DFT results

formula; symmetry; functional; E_f [eV/atom]
Pb4Sn4S2Te3Se3; P2/m; DFT (PBEsol); -0.41